We ran r2SCAN+rVV10 on Rb2ZnSnTe4 [I-42m] and found that its proportion of the equilibrium crystal habit covered by {001} faces is 0.0 %.

When Cs2Sn2Se3 [I213] is calculated with r2SCAN+rVV10, the density is 3.95 g/cc, the energy relative to competing phases is 103 meV per atom and the E_coh is 3.24 eV per atom.

When GaAlS3 [Cc] is calculated with r²SCAN, the calculated electronic band gap is 2.8 eV.

When BaMgGa2C6 [R3m] is calculated with r²SCAN, the calculated electronic band gap is 0.0 eV.